Computed values

HSE06-D3(BJ)//r2SCAN+rVV10 predicts that phenylphosphonic acid adsorbed on SiOCH model surface of methylated a-SiO₂ (2.8 Si-CH₃/nm², 1.4 OH/nm²) (1.45 nm² periodic slab model) (remark: not checked against measurements; one patch of a glass that a learned potential made; the slab may have a lower form) has a molecular E_ads, negative for exothermic adsorption of -1.54 eV.